Pd₄CuZn₈ (Pmm2) | DFT (r2SCAN) | interband ε2 (3 eV): 9.8 | interband ε2 (5 eV): 6.0
Ti6MoZn5 (Cmmm) | DFT (r2SCAN) | interband ε2 (0.5 eV): 35 | interband ε2 (0.75 eV): 32 | interband ε2 (1 eV): 31 | interband ε2 (1.25 eV): 28 | interband ε2 (1.5 eV): 29 | interband ε2 (2 eV): 23